DFT results

Li3NbS4 (P-43m) | PET-MAD-S 1.6 (machine-learned potential) | polycrystalline longitudinal sound velocity: 3.015 km/s | polycrystalline shear wave velocity: 1.401 km/s | Debye temperature from elastic wave velocities: 154.6 K
Pt2GeSi (Pmc2_1), uniaxial strain ε = +1.5% along [010] | DFT-PBEsol | calculated VBM–CBM gap: 0.00 eV